{"formula": "α-aluminium oxide", "case": "complex formed by Cl incorporated on the O sublattice and H at an interstitial site (Cl_O–H_i), ground-state configuration in each charge state", "xc": "DD-r2SCAN", "remark": "not checked against measurements", "algebraically smallest eigenvalue of P_ij, the elastic dipole tensor, in the 0 charge state (positive if the crystal expands) [eV]": 16.1, "intermediate eigenvalue of the elastic dipole tensor in charge state 0 (positive for lattice expansion) [eV]": 30.2, "largest principal value of the elastic dipole tensor in charge state 0 (positive for lattice expansion) [eV]": 37.9}
{"formula": "(111)-oriented bixbyite Y2O3 with a bare surface", "case": "surface Y atom (bonded to 5 O, and to O of the adsorbate; 1.0 Å below the adsorbate-free surface's top heavy atom; one of 3 alike) beside reacted acetic acid (split into C2H3O2 (on Y) and H (on O)), surface coverage 0.52 nm⁻²", "xc": "r2SCAN+rVV10", "remark": "other products may be lower", "smallest bonded Y–O distance [Å]": 2.20, "longest Y-O bond distance [Å]": 2.34, "bond length between surface Y and adsorbate O [Å]": 2.50}
{"formula": "the reaction Ru(C2H5)Cl3* → RuCl3* + C2H5* on Ru(0001)", "xc": "rev-vdW-DF2", "remark": "this method missed its lab check; further bonds break past the saddle", "activation energy from the adsorbed reactant [eV]": 0.56}
{"formula": "the reaction iPr-amd* → CH3CH(CH3)NCCH3* + CH3CH(CH3)N* on Ni/Si-terminated NiSi(111)", "case": "iPr-amd: N,N'-diisopropylacetamidinate", "xc": "RPBE//rev-vdW-DF2", "activation energy from the adsorbed reactant [eV]": 0.52}
{"formula": "bare RuAl(110)", "case": "O atom (in CO; bonded to C) of reacted tricarbonyl(2,3-dimethylbutadiene)ruthenium (split into C8H10O2Ru (on Al and Ru) and CO (on Ru)), coverage 1.00 per nm²", "xc": "PBEsol ΔSCF on r2SCAN+rVV10 geometries", "remark": "not checked against measurements; other products may be lower", "O 1s CLS after adding the surface's pre-adsorption work function (ref. O bonded to C in Ru(dmbd)(CO)3 gas) [eV]": -3.54}
{"formula": "reaction MoH2Cp2* → MoH2(cyclo[CCHCHCHCH])(Cp)* + H* on Mo(110) precovered with 4.6 H per nm²", "case": "slab area 1.75 × 10⁻¹⁴ cm² per cell", "xc": "harmonic transition-state theory on RPBE//rev-vdW-DF2", "remark": "may be too fast, as any rise to the separated fragments isn't counted", "log10 k_fwd (s⁻¹) at 200 °C": 3.6, "log10 k_fwd (s⁻¹) at 300 °C": 5.3, "log10 k_fwd (s⁻¹) at 400 °C": 6.4, "log10 γ (reaction probability per gas-phase collision with the surface, no blocking by the layer, 300 °C)": 0.0}
{"formula": "vapor-phase conversion of RuCl2(CO)2 into RuH(NH2)Cl2(CO)2 via NH3 oxidative addition", "xc": "PW6B95-D3(BJ)//ωB97X-D3(BJ)", "remark": "the same calculation in ωB97M-V missed its lab check on transition metals' reaction enthalpies", "ΔH of reaction at 298 K [kJ mol⁻¹]": 65.5}
{"formula": "gas-phase reaction IrH(PF3)4 → Ir(PF3)4 + H", "xc": "optB88-vdW//PBE0-D3(BJ)", "remark": "not checked against measurements", "molar reaction enthalpy at 298 K [kJ mol⁻¹]": 331.5}